Calculated properties

## the gas-phase protolysis Ti(OH)2Cl2 + H2O → Ti(OH)3Cl + HCl
CCSD(T)//ωB97X-D3(BJ) results
remark: the same calculation in ωB97M-V missed its lab check on activation energies; its basis overbinds saddles with such heavy atoms, so the barrier is probably too low
298 K activation enthalpy for the singlet channel measured from the separated-reactant asymptote: 29.2 kJ/mol

## a-GaZnO (Ga:Zn = 1:5), 78 O atoms, defect-free, melt-quenched sample 3
DFT (r2SCAN) results
remark: not checked against measurements; a learned potential made the glass
width (standard deviation) of the distribution of initial-state 1s shifts over oxygen atoms: 0.37 eV
minimum minus mean O 1s binding energy in the initial-state approximation: -0.86 eV
highest O 1s binding energy shift from the atoms' average in the initial-state approximation: 0.77 eV